Relaxed structures from a DFT study of the step PH3(g) → PH2* + H* (at the two atoms of one dimer (bare Ge and bare Ge)) on clean Ge(001)-2×1

They can include metastable forms, forms that only their symmetry keeps from distorting, and reference structures, such as a clean host or a free molecule. Many lattices were held, and may come from another functional. Learned potentials proposed many of the starting structures, and made any amorphous part.

A slab (112 Ge, 35 H and 1 P atoms), relaxed in r2SCAN+rVV10 with the first 64 atoms held:
148
Lattice="16.001 0 0 0 16.001 0 0 0 22" pbc="T T F"
H 2 0.829 4.75
H 6 0.829 4.75
H 10.001 0.829 4.75
H 14.001 0.829 4.75
H 2 3.171 4.75
H 6 3.171 4.75
H 10.001 3.171 4.75
H 14.001 3.171 4.75
H 2 4.829 4.75
H 6 4.829 4.75
H 10.001 4.829 4.75
H 14.001 4.829 4.75
H 2 7.171 4.75
H 6 7.171 4.75
H 10.001 7.171 4.75
H 14.001 7.171 4.75
H 2 8.83 4.75
H 6 8.83 4.75
H 10.001 8.83 4.75
H 14.001 8.83 4.75
H 2 11.172 4.75
H 6 11.172 4.75
H 10.001 11.172 4.75
H 14.001 11.172 4.75
H 2 12.83 4.75
H 6 12.83 4.75
H 10.001 12.83 4.75
H 14.001 12.83 4.75
H 2 15.172 4.75
H 6 15.172 4.75
H 10.001 15.172 4.75
H 14.001 15.172 4.75
Ge 2 2 5.75
Ge 6 2 5.75
Ge 10.001 2 5.75
Ge 14.001 2 5.75
Ge 2 6 5.75
Ge 6 6 5.75
Ge 10.001 6 5.75
Ge 14.001 6 5.75
Ge 2 10.001 5.75
Ge 6 10.001 5.75
Ge 10.001 10.001 5.75
Ge 14.001 10.001 5.75
Ge 2 14.001 5.75
Ge 6 14.001 5.75
Ge 10.001 14.001 5.75
Ge 14.001 14.001 5.75
Ge 0 2 7.164
Ge 4 2 7.164
Ge 8.001 2 7.164
Ge 12.001 2 7.164
Ge 0 6 7.164
Ge 4 6 7.164
Ge 8.001 6 7.164
Ge 12.001 6 7.164
Ge 0 10.001 7.164
Ge 4 10.001 7.164
Ge 8.001 10.001 7.164
Ge 12.001 10.001 7.164
Ge 0 14.001 7.164
Ge 4 14.001 7.164
Ge 8.001 14.001 7.164
Ge 12.001 14.001 7.164
Ge 4.065 0 8.58
Ge 7.99 0 8.583
Ge 12.063 0 8.582
Ge 15.987 0 8.582
Ge 4.017 4 8.582
Ge 7.941 3.999 8.581
Ge 12.015 3.997 8.576
Ge 15.942 4 8.579
Ge 4.065 8 8.581
Ge 7.979 8.001 8.577
Ge 12.049 8 8.578
Ge 15.988 8.001 8.581
Ge 4.017 12.001 8.581
Ge 7.941 12.002 8.581
Ge 12.015 12.004 8.575
Ge 15.941 12.002 8.579
Ge 2.033 0.001 9.906
Ge 10.035 0 9.915
Ge 1.971 4.001 9.907
Ge 9.976 4 9.904
Ge 2.032 8.001 9.907
Ge 10.019 8.001 9.905
Ge 1.97 12.001 9.906
Ge 9.977 12 9.902
Ge 6.032 0 10.092
Ge 14.028 0 10.094
Ge 5.973 4.005 10.094
Ge 13.972 3.994 10.083
Ge 6.028 8.001 10.097
Ge 14.019 8.001 10.08
Ge 5.973 11.997 10.092
Ge 13.971 12.008 10.084
Ge 2 2 11.303
Ge 9.995 2.004 11.308
Ge 2 6.001 11.303
Ge 9.96 5.994 11.278
Ge 1.999 10.002 11.303
Ge 9.957 10.007 11.279
Ge 1.999 14.001 11.3
Ge 9.995 13.996 11.305
Ge 14.012 5.998 11.54
Ge 14.01 10.003 11.54
Ge 5.998 2.001 11.555
Ge 14 2.001 11.561
Ge 6.014 5.999 11.568
Ge 6.012 10.004 11.564
Ge 5.998 14 11.556
Ge 13.999 14 11.562
Ge 11.899 6.024 12.836
Ge 11.897 9.975 12.837
Ge 3.914 1.871 12.902
Ge 11.913 1.859 12.911
Ge 0.086 2.131 12.903
Ge 8.078 2.132 12.908
Ge 0.085 5.867 12.904
Ge 8.116 5.907 12.888
Ge 3.919 6.132 12.899
Ge 3.92 9.87 12.898
Ge 0.084 10.131 12.903
Ge 8.11 10.094 12.887
Ge 0.086 13.869 12.902
Ge 8.079 13.868 12.906
Ge 3.912 14.131 12.901
Ge 11.911 14.142 12.909
Ge 0.988 -0.001 13.692
Ge 8.98 0 13.695
Ge 3.014 4.004 13.692
Ge 10.95 3.953 13.718
Ge 0.986 8 13.693
Ge 3.014 11.998 13.69
Ge 10.95 12.047 13.716
Ge 8.655 8 14.075
Ge 11.158 7.999 14.095
Ge 3.381 0 14.524
Ge 11.375 0 14.531
Ge 0.619 3.998 14.527
Ge 8.564 4.021 14.521
Ge 3.38 8.002 14.521
Ge 0.618 12.001 14.526
Ge 8.565 11.98 14.517
H 11.742 8 15.523
H 6.61 8.005 15.999
P 7.991 7.859 16.316
H 8.16 9.252 16.551

A slab (112 Ge, 35 H and 1 P atoms), relaxed in rev-vdW-DF2 with the first 64 atoms held:
148
Lattice="16.001 0 0 0 16.001 0 0 0 22" pbc="T T F"
H 2 0.829 4.75
H 6 0.829 4.75
H 10.001 0.829 4.75
H 14.001 0.829 4.75
H 2 3.171 4.75
H 6 3.171 4.75
H 10.001 3.171 4.75
H 14.001 3.171 4.75
H 2 4.829 4.75
H 6 4.829 4.75
H 10.001 4.829 4.75
H 14.001 4.829 4.75
H 2 7.171 4.75
H 6 7.171 4.75
H 10.001 7.171 4.75
H 14.001 7.171 4.75
H 2 8.83 4.75
H 6 8.83 4.75
H 10.001 8.83 4.75
H 14.001 8.83 4.75
H 2 11.172 4.75
H 6 11.172 4.75
H 10.001 11.172 4.75
H 14.001 11.172 4.75
H 2 12.83 4.75
H 6 12.83 4.75
H 10.001 12.83 4.75
H 14.001 12.83 4.75
H 2 15.172 4.75
H 6 15.172 4.75
H 10.001 15.172 4.75
H 14.001 15.172 4.75
Ge 2 2 5.75
Ge 6 2 5.75
Ge 10.001 2 5.75
Ge 14.001 2 5.75
Ge 2 6 5.75
Ge 6 6 5.75
Ge 10.001 6 5.75
Ge 14.001 6 5.75
Ge 2 10.001 5.75
Ge 6 10.001 5.75
Ge 10.001 10.001 5.75
Ge 14.001 10.001 5.75
Ge 2 14.001 5.75
Ge 6 14.001 5.75
Ge 10.001 14.001 5.75
Ge 14.001 14.001 5.75
Ge 0 2 7.164
Ge 4 2 7.164
Ge 8.001 2 7.164
Ge 12.001 2 7.164
Ge 0 6 7.164
Ge 4 6 7.164
Ge 8.001 6 7.164
Ge 12.001 6 7.164
Ge 0 10.001 7.164
Ge 4 10.001 7.164
Ge 8.001 10.001 7.164
Ge 12.001 10.001 7.164
Ge 0 14.001 7.164
Ge 4 14.001 7.164
Ge 8.001 14.001 7.164
Ge 12.001 14.001 7.164
Ge 4.067 0 8.627
Ge 7.995 0.001 8.623
Ge 12.064 -0.001 8.631
Ge 15.991 0.001 8.623
Ge 4.013 4 8.621
Ge 7.938 3.999 8.627
Ge 12.013 3.996 8.615
Ge 15.941 4 8.627
Ge 4.069 8 8.63
Ge 7.984 8.001 8.618
Ge 12.05 8 8.624
Ge 15.995 8.001 8.623
Ge 4.012 12 8.62
Ge 7.938 12.003 8.626
Ge 12.015 12.004 8.613
Ge 15.941 12.002 8.627
Ge 2.03 0.002 9.999
Ge 10.031 0 10.012
Ge 1.975 4 10
Ge 9.98 3.996 9.99
Ge 2.032 8.002 10.003
Ge 10.019 8.001 9.998
Ge 1.975 12 10
Ge 9.982 12.001 9.985
Ge 6.039 0 10.164
Ge 14.035 0 10.172
Ge 5.965 4.009 10.168
Ge 13.965 3.995 10.159
Ge 6.037 8.001 10.173
Ge 14.026 8.001 10.152
Ge 5.964 11.995 10.165
Ge 13.965 12.006 10.159
Ge 2 2.001 11.446
Ge 2.002 6 11.446
Ge 9.97 5.987 11.411
Ge 2.001 10.002 11.449
Ge 9.967 10.015 11.412
Ge 1.999 14.001 11.44
Ge 9.992 13.99 11.443
Ge 9.991 2.007 11.452
Ge 14.018 10.001 11.65
Ge 5.996 2.003 11.661
Ge 13.998 2.003 11.672
Ge 6.018 5.999 11.68
Ge 14.02 6 11.651
Ge 6.016 10.005 11.674
Ge 5.995 13.999 11.661
Ge 13.999 13.997 11.674
Ge 8.111 5.88 13.049
Ge 11.915 6.025 13.005
Ge 11.914 9.977 13.005
Ge 8.106 10.123 13.045
Ge 3.929 1.845 13.069
Ge 11.923 1.834 13.077
Ge 0.071 2.153 13.071
Ge 8.057 2.158 13.077
Ge 0.077 5.838 13.076
Ge 3.936 6.159 13.066
Ge 3.939 9.844 13.066
Ge 0.074 10.154 13.076
Ge 0.074 13.839 13.07
Ge 8.062 13.839 13.069
Ge 3.926 14.158 13.066
Ge 11.92 14.169 13.072
Ge 10.931 3.945 13.915
Ge 3.009 4.004 13.873
Ge 0.999 7.997 13.88
Ge 3.008 11.997 13.872
Ge 10.932 12.059 13.913
Ge 0.997 15.997 13.873
Ge 8.986 15.999 13.872
Ge 8.629 8.002 14.239
Ge 11.149 8.001 14.29
Ge 3.418 -0.001 14.776
Ge 11.407 -0.001 14.782
Ge 0.586 3.993 14.782
Ge 8.507 4.027 14.78
Ge 3.424 8.002 14.775
Ge 0.585 12 14.782
Ge 8.509 11.976 14.774
H 11.751 8.002 15.728
H 6.536 8.034 16.135
P 7.92 7.877 16.494
H 8.089 9.288 16.713

A slab (112 Ge, 35 H and 1 P atoms), relaxed in PBEsol with the first 64 atoms held:
148
Lattice="16.001 0 0 0 16.001 0 0 0 22" pbc="T T F"
H 2 0.829 4.75
H 6 0.829 4.75
H 10.001 0.829 4.75
H 14.001 0.829 4.75
H 2 3.171 4.75
H 6 3.171 4.75
H 10.001 3.171 4.75
H 14.001 3.171 4.75
H 2 4.829 4.75
H 6 4.829 4.75
H 10.001 4.829 4.75
H 14.001 4.829 4.75
H 2 7.171 4.75
H 6 7.171 4.75
H 10.001 7.171 4.75
H 14.001 7.171 4.75
H 2 8.83 4.75
H 6 8.83 4.75
H 10.001 8.83 4.75
H 14.001 8.83 4.75
H 2 11.172 4.75
H 6 11.172 4.75
H 10.001 11.172 4.75
H 14.001 11.172 4.75
H 2 12.83 4.75
H 6 12.83 4.75
H 10.001 12.83 4.75
H 14.001 12.83 4.75
H 2 15.172 4.75
H 6 15.172 4.75
H 10.001 15.172 4.75
H 14.001 15.172 4.75
Ge 2 2 5.75
Ge 6 2 5.75
Ge 10.001 2 5.75
Ge 14.001 2 5.75
Ge 2 6 5.75
Ge 6 6 5.75
Ge 10.001 6 5.75
Ge 14.001 6 5.75
Ge 2 10.001 5.75
Ge 6 10.001 5.75
Ge 10.001 10.001 5.75
Ge 14.001 10.001 5.75
Ge 2 14.001 5.75
Ge 6 14.001 5.75
Ge 10.001 14.001 5.75
Ge 14.001 14.001 5.75
Ge 0 2 7.164
Ge 4 2 7.164
Ge 8.001 2 7.164
Ge 12.001 2 7.164
Ge 0 6 7.164
Ge 4 6 7.164
Ge 8.001 6 7.164
Ge 12.001 6 7.164
Ge 0 10.001 7.164
Ge 4 10.001 7.164
Ge 8.001 10.001 7.164
Ge 12.001 10.001 7.164
Ge 0 14.001 7.164
Ge 4 14.001 7.164
Ge 8.001 14.001 7.164
Ge 12.001 14.001 7.164
Ge 4.068 0 8.595
Ge 7.991 0 8.595
Ge 12.065 -0.001 8.596
Ge 15.987 0.001 8.594
Ge 4.019 4 8.594
Ge 7.939 3.999 8.595
Ge 12.014 3.997 8.588
Ge 15.941 3.999 8.593
Ge 4.069 8 8.596
Ge 7.98 8.001 8.589
Ge 12.052 8 8.592
Ge 15.99 8.001 8.593
Ge 4.017 12 8.593
Ge 7.938 12.002 8.594
Ge 12.015 12.004 8.586
Ge 15.94 12.002 8.592
Ge 2.032 0.002 9.932
Ge 10.033 -0.001 9.943
Ge 1.973 4 9.933
Ge 9.976 3.999 9.932
Ge 2.033 8.002 9.934
Ge 10.019 8 9.931
Ge 1.971 12 9.933
Ge 9.977 11.998 9.927
Ge 6.036 0 10.116
Ge 14.031 0 10.119
Ge 5.972 4.007 10.119
Ge 13.969 3.994 10.106
Ge 6.033 8 10.123
Ge 14.023 8 10.102
Ge 5.97 11.996 10.116
Ge 13.968 12.007 10.106
Ge 1.999 2.001 11.348
Ge 2.001 6.001 11.346
Ge 9.965 5.994 11.322
Ge 1.999 10.002 11.35
Ge 9.963 10.007 11.321
Ge 1.997 14.001 11.342
Ge 9.991 13.993 11.348
Ge 9.993 2.003 11.354
Ge 5.998 2.002 11.588
Ge 14 2.002 11.594
Ge 6.019 5.999 11.605
Ge 14.017 5.999 11.574
Ge 6.014 10.004 11.599
Ge 14.014 10.002 11.572
Ge 5.996 13.999 11.589
Ge 13.998 13.999 11.596
Ge 8.119 5.894 12.944
Ge 11.905 6.025 12.887
Ge 3.924 6.149 12.946
Ge 3.925 9.854 12.947
Ge 11.904 9.972 12.888
Ge 8.112 10.108 12.935
Ge 0.083 13.851 12.95
Ge 3.913 14.148 12.949
Ge 11.917 1.837 12.959
Ge 3.918 1.855 12.952
Ge 0.081 2.146 12.953
Ge 8.074 2.146 12.961
Ge 0.087 5.851 12.955
Ge 0.081 10.146 12.957
Ge 8.074 13.85 12.957
Ge 11.912 14.161 12.955
Ge 10.927 3.942 13.743
Ge 2.995 4.004 13.714
Ge 1.01 7.999 13.722
Ge 2.992 11.998 13.713
Ge 10.924 12.056 13.741
Ge 1.007 15.999 13.714
Ge 9.003 15.998 13.722
Ge 8.648 8.004 14.123
Ge 11.146 7.999 14.149
Ge 3.385 0 14.6
Ge 0.615 3.997 14.605
Ge 8.556 4.02 14.602
Ge 3.394 8.002 14.597
Ge 0.612 12.002 14.604
Ge 8.554 11.976 14.597
Ge 11.385 15.998 14.61
H 11.734 8.001 15.584
H 6.611 8.014 16.054
P 8.008 7.895 16.375
H 8.143 9.316 16.553
